DFT results

Task: estimate the r²SCAN result for NaO2Ta (P63/mmc, no. 194).
Answer: mean atomic volume 10.8 Å3/atom

Q: What does r²SCAN give for C5Ti4Zr (R-3m, no. 166)?
A: The mean atomic volume is 10.7 Å3/atom.